DFT results

1. InLa2Te(001) surface (space group P4/mmm, No. 123): r2SCAN surface formation energy 0.55 J m⁻²